Q: What does transition-state theory on r2SCAN+rVV10 give for the reaction [C2H5O]* + Mo(NtBu)2(NMe2)2 → NMe2* + [C2H5O]Mo(NtBu)2(NMe2) (Mo(NtBu)2(NMe2)2 = bis(tert-butylimido)bis(dimethylamido)molybdenum) at a full inhibitor layer of ethanol (bound by EtOH → C2H5O* + ½ H2; 6.7 per nm²), less one molecule per cell, on bare (110) face of tungsten (A = 1.48 nm², P = 10 Pa) (remark: not checked against measurements; a higher saddle may lie on the way; an inhibitor lifts off the surface, over an unknown barrier; an unconfirmed saddle; the reference layer relaxed to a lower form; with estimated vibrations)?
A: The base-10 logarithm of the Arrhenius A factor for reaction from the adsorbed precursor state in s⁻¹ at 250 °C is 9.3 and the lg(k/s⁻¹) for the reaction starting from the adsorbed state, 250 °C is -19.9.

Task: estimate the transition-state theory on r2SCAN+rVV10 result for the reaction iPrOH → C3H7O* + H* (by C-H scission, with the H going to the surface's N; iPrOH = isopropanol) on clean TiN(100) (A = 1.16 nm², P = 10 Pa) (remark: this method missed its lab check on sticking probabilities; its electronic state is in doubt; with estimated vibrations).
Answer: base-10 logarithm of the Arrhenius A factor for reaction from the adsorbed precursor state in s⁻¹ at 250 °C 12.8 and lg(k/s⁻¹) for the reaction starting from the adsorbed state, 250 °C 2.2

Q: What does transition-state theory on r2SCAN+rVV10 give for the reaction N-H* + HfCp(NMe2)3 → N-Hf(C5H5)(NMe2)2* + HNMe2 (HfCp(NMe2)3 = (cyclopentadienyl)tris(dimethylamido)hafnium) at a full inhibitor layer of benzotriazole (bound by benzotriazole + NH2* → C6H4N3* + NH3; 3.4 per nm²) on amorphous Si$_3$N$_4$ film surface with NH$_2$ and NH site densities of 4.3 and 4.3 nm⁻², respectively (A = 1.16 nm², P = 10 Pa) (remark: not checked against measurements; from a constrained structure, not a true saddle; its edge-sharing tetrahedra may be unusually reactive; one patch of a glass that a learned potential made; the slab has a lower form; with estimated vibrations)?
A: The base-10 logarithm of the Arrhenius A factor for reaction from the adsorbed precursor state in s⁻¹ at 250 °C is 11.0 and the lg(k/s⁻¹) for the reaction starting from the adsorbed state, 250 °C is -41.2.

Task: estimate the transition-state theory on r2SCAN+rVV10 result for the reaction Mo(CO)6 → Mo(CO)5* + CO* at a full inhibitor layer of methanethiol (bound by MeSH → CH3S* + ½ H2; 7.8 per nm²), less one molecule per cell, on bare Mo(110) (1.54 nm² cell, gas at 10 Pa) (remark: not checked against measurements; from a constrained structure, not a true saddle; other bonds change too; the inhibitors move aside, over an unknown barrier; with estimated vibrations).
Answer: base-10 logarithm of the Arrhenius A factor for reaction from the adsorbed precursor state in s⁻¹ at 250 °C 9.0 and lg(k/s⁻¹) for the reaction starting from the adsorbed state, 250 °C -4.9

Task: estimate the transition-state theory on r2SCAN+rVV10 result for the reaction [C5H7O2]* + Ru(tmm)(CO)3 → [C5H7O2]Ru(tmm)(CO)2* + CO (Ru(tmm)(CO)3 = tricarbonyl(trimethylenemethane)ruthenium) at a full inhibitor layer of acetylacetone (enol) (bound by Hacac → C5H7O2* + H*; 2.6 per nm²), less one molecule per cell, on clean TiSi$_2$(001) with the C54 structure (A = 1.57 nm², P = 10 Pa) (remark: not checked against measurements; an upper limit; from a constrained structure, not a true saddle; the slab has a lower form; the top may be a constrained point on the way into the layer; with estimated vibrations).
Answer: base-10 logarithm of the Arrhenius A factor for reaction from the adsorbed precursor state in s⁻¹ at 250 °C 13.1 and lg(k/s⁻¹) for the reaction starting from the adsorbed state, 250 °C -4.9

Q: What does transition-state theory on r2SCAN+rVV10 give for the reaction Ru(tmm)(CO)3 → Ru(tmm)(CO)2* + CO (Ru(tmm)(CO)3 = tricarbonyl(trimethylenemethane)ruthenium) at a full inhibitor layer of trimethoxy(propyl)silane (bound by Si(nPr)(OMe)3 + H* → SiC5H13O2* + CH4O; 2.5 per nm²) on a-HfO$_2$ with a surface OH coverage of 6.7 per nm² (A = 1.19 nm², P = 10 Pa) (remark: not checked against measurements; from a constrained structure, not a true saddle; one patch of a glass that a learned potential made; with estimated vibrations)?
A: The base-10 logarithm of the Arrhenius A factor for reaction from the adsorbed precursor state in s⁻¹ at 250 °C is 13.2 and the lg(k/s⁻¹) for the reaction starting from the adsorbed state, 250 °C is -35.7.

Task: estimate the transition-state theory on r2SCAN+rVV10 result for the reaction Si(nPr)(OMe)3 → Si(nPr)(OMe)2* + OMe* (Si(nPr)(OMe)3 = trimethoxy(propyl)silane) on bare (0001) face of ruthenium (A = 1.01 nm², P = 10 Pa) (remark: this method missed its lab check on sticking probabilities).
Answer: base-10 logarithm of the Arrhenius A factor for reaction from the adsorbed precursor state in s⁻¹ at 250 °C 11.0 and lg(k/s⁻¹) for the reaction starting from the adsorbed state, 250 °C 10.4

Task: estimate the transition-state theory on r2SCAN+rVV10 result for the reaction PhPO3H2 → C6H6O3P* + H* (by O-H scission, opening one of the surface's Si-O bonds; PhPO3H2 = phenylphosphonic acid) on amorphous SiO$_2$ with a methylated surface, used as a model of SiOCH, having 2.8 Si-CH$_3$ and 1.4 OH per square nanometer (A = 1.45 nm², P = 10 Pa) (remark: this method missed its lab check on sticking probabilities; a lower path may exist; one patch of a glass that a learned potential made; the slab may have a lower form; with estimated vibrations).
Answer: base-10 logarithm of the Arrhenius A factor for reaction from the adsorbed precursor state in s⁻¹ at 250 °C 12.8 and lg(k/s⁻¹) for the reaction starting from the adsorbed state, 250 °C -3.8

Q: What does transition-state theory on r2SCAN+rVV10 give for the reaction [C4H7O2]* + MoO2Cl2 → Cl* + [C4H7O2]MoO2Cl* at a full inhibitor layer of butanoic acid (bound by nPrCOOH + OH* → C4H7O2* + H2O; 4.5 per nm²) on amorphous Al2O3 with 7.2 OH per nm² (1.11 nm² cell, gas at 10 Pa) (remark: not checked against measurements; an unconfirmed saddle; one patch of a glass that a learned potential made; the slab has a lower form; with estimated vibrations)?
A: The base-10 logarithm of the Arrhenius A factor for reaction from the adsorbed precursor state in s⁻¹ at 400 °C is 12.4 and the lg(k/s⁻¹) for the reaction starting from the adsorbed state, 400 °C is 2.8.

Q: What does transition-state theory on r2SCAN+rVV10 give for the reaction [C4H9S]* + Hf(NMe2)4 → NMe2* + [C4H9S]Hf(NMe2)3 (Hf(NMe2)4 = tetrakis(dimethylamido)hafnium) at a full inhibitor layer of butanethiol (bound by BuSH → C4H9S* + ½ H2; 5.6 per nm²), less one molecule per cell, on bare (110) face of copper (A = 1.08 nm², P = 10 Pa) (remark: not checked against measurements; a higher saddle may lie on the way; a surface atom is drawn up, over an unknown barrier; an inhibitor lifts off the surface, over an unknown barrier; from a constrained structure, not a true saddle; the true top may be higher; with estimated vibrations)?
A: The base-10 logarithm of the Arrhenius A factor for reaction from the adsorbed precursor state in s⁻¹ at 250 °C is 9.9 and the lg(k/s⁻¹) for the reaction starting from the adsorbed state, 250 °C is -14.6.

Task: estimate the transition-state theory on r2SCAN+rVV10 result for the reaction Hacac → acac* + H* (by O-H scission; Hacac = acetylacetone (enol)) on native oxide of molybdenum, modeled as amorphous MoO$_3$ with 4.1 OH per nm² (A = 1.46 nm², P = 10 Pa) (remark: this method missed its lab check on sticking probabilities; a structure isn't fully relaxed; one patch of a glass that a learned potential made; with estimated vibrations).
Answer: base-10 logarithm of the Arrhenius A factor for reaction from the adsorbed precursor state in s⁻¹ at 250 °C 12.9 and lg(k/s⁻¹) for the reaction starting from the adsorbed state, 250 °C 8.3

Task: estimate the transition-state theory on r2SCAN+rVV10 result for the reaction O-H* + HfCl4 → O-HfCl3* + HCl at a full inhibitor layer of aniline (bound by aniline + OH* → C6H6N* + H2O; 2.7 per nm²) on a-TiO$_2$ with a surface OH coverage of 4.1 per nm² (A = 1.46 nm², P = 10 Pa) (remark: not checked against measurements; from a constrained structure, not a true saddle; one patch of a glass that a learned potential made; with estimated vibrations).
Answer: base-10 logarithm of the Arrhenius A factor for reaction from the adsorbed precursor state in s⁻¹ at 250 °C 13.1 and log10 of the reaction probability per impingement at T = 250 °C 0.0

Q: What does transition-state theory on r2SCAN+rVV10 give for the reaction Hf(NMe2)4 → Hf(NMe2)3* + NMe2* (Hf(NMe2)4 = tetrakis(dimethylamido)hafnium) on clean CoSi$_2$(111) terminated by a Si-Co-Si trilayer (A = 1.10 nm², P = 10 Pa) (remark: this method missed its lab check on sticking probabilities; crowded by its periodic images)?
A: The base-10 logarithm of the Arrhenius A factor for reaction from the adsorbed precursor state in s⁻¹ at 250 °C is 13.2 and the lg(k/s⁻¹) for the reaction starting from the adsorbed state, 250 °C is 7.9.

Task: estimate the transition-state theory on r2SCAN+rVV10 result for the reaction MoCl5 → MoCl4* + Cl* at a full inhibitor layer of acetic acid (bound by AcOH + OH* → C2H3O2* + H2O; 3.8 per nm²), less one molecule per cell, on disordered RuO$_2$ layer on Ru(0001), with 3.8 OH per nm² (a model of ruthenium's native oxide) (A = 1.57 nm², P = 10 Pa) (remark: not checked against measurements; one patch of a glass that a learned potential made; the reference layer relaxed to a lower form; with estimated vibrations).
Answer: base-10 logarithm of the Arrhenius A factor for reaction from the adsorbed precursor state in s⁻¹ at 400 °C 13.2 and lg(k/s⁻¹) for the reaction starting from the adsorbed state, 400 °C 10.7

Task: estimate the transition-state theory on r2SCAN+rVV10 result for the reaction Ru(acac)3 → Ru(acac)2* + acac* (Ru(acac)3 = tris(acetylacetonato)ruthenium) on amorphous Ta2O5 with 4.7 OH per nm² (1.27 nm² cell, gas at 10 Pa) (remark: this method missed its lab check on sticking probabilities; a lower path may exist; crowded by its periodic images; one patch of a glass that a learned potential made; other bonds change too; the saddle may be that of another motion; the slab has a lower form; with estimated vibrations).
Answer: base-10 logarithm of the Arrhenius A factor for reaction from the adsorbed precursor state in s⁻¹ at 250 °C 13.6 and lg(k/s⁻¹) for the reaction starting from the adsorbed state, 250 °C -10.4

Q: What does transition-state theory on r2SCAN+rVV10 give for the reaction [C2H3O2]* + HfCl4 → Cl* + [C2H3O2]HfCl3* at a full inhibitor layer of acetic acid (bound by AcOH + OH* → C2H3O2* + H2O; 5.7 per nm²), less one molecule per cell, on wurtzite-structure (B4) CoO(0001) with 5.7 bridging OH per nm², standing in for the native oxide of cobalt (A = 1.40 nm², P = 10 Pa) (remark: not checked against measurements; from a constrained structure, not a true saddle; the constraint may raise the top; with estimated vibrations)?
A: The base-10 logarithm of the Arrhenius A factor for reaction from the adsorbed precursor state in s⁻¹ at 250 °C is 13.1 and the lg(k/s⁻¹) for the reaction starting from the adsorbed state, 250 °C is -2.0.

Q: What does transition-state theory on r2SCAN+rVV10 give for the reaction O-H* + MoO2Cl2 → O-MoOCl2(OH)* on Si(100)-2×1 fully covered by H–Si–Si–OH dimers with the same orientation along the row (A = 1.18 nm², P = 10 Pa) (remark: this method missed its lab check on sticking probabilities; a higher saddle may lie on the way; an unconfirmed saddle; from a constrained structure, not a true saddle; with estimated vibrations)?
A: The base-10 logarithm of the Arrhenius A factor for reaction from the adsorbed precursor state in s⁻¹ at 250 °C is 12.4 and the lg(k/s⁻¹) for the reaction starting from the adsorbed state, 250 °C is 3.3.

Task: estimate the transition-state theory on r2SCAN+rVV10 result for the reaction Ru(tmm)(CO)3 → C7H5O3Ru* + H* (by C-H scission; Ru(tmm)(CO)3 = tricarbonyl(trimethylenemethane)ruthenium) at a full inhibitor layer of aniline (bound by aniline → aniline*; 1.8 per nm²) on bare (111) face of platinum (A = 1.67 nm², P = 10 Pa) (remark: not checked against measurements; from a constrained structure, not a true saddle; the inhibitors move aside, over an unknown barrier; the top may be a constrained point on the way into the layer; with estimated vibrations).
Answer: base-10 logarithm of the Arrhenius A factor for reaction from the adsorbed precursor state in s⁻¹ at 250 °C 12.1 and lg(k/s⁻¹) for the reaction starting from the adsorbed state, 250 °C 6.1